r²SCAN+rVV10 run on amorphous SiO2 with 4.1 OH per nm², etch step (*O)2SiF2 + HF(g) → (*O)SiF3 + *OH (HF breaking the Si-O back bond; once the site has reacted with 1 HF), at a site where one Si atom starts bonded to F at 1.57, F at 1.58, O at 1.59, O at 1.61 Å, 1.45 nm² cell (remark: one patch of a glass that a learned potential made; one site of one small amorphous model; the surface is metastable, as it has a lower form) finished: silicon-fluorine distance in the transition-state geometry, for the bond that forms = 1.88 angstrom, oxygen-hydrogen distance in the transition-state geometry, for the bond that forms = 1.19 angstrom, fluorine-hydrogen distance in the transition-state geometry, for the bond that breaks = 1.18 angstrom, silicon-oxygen distance in the transition-state geometry, for the bond that breaks = 1.74 angstrom, lower bound on the imaginary-mode wavenumber of the transition state = 805 1/cm